Calculated properties

According to PBEsol on HSE06 geometries, Ca on Al's site next to Ga on Al's site in wurtzite AlN (P63mc) (charge 0, spin 1/2, about C1 symmetry, nucleus: Al with 4 N at 1.86 to 1.93 Å, 1.93 Å from the atom with the most spin) has a quadrupole coupling eQVzz/h of ²⁷Al of 7.58 MHz and a net spin on the atom (in its Voronoi cell) of 0.002 electrons.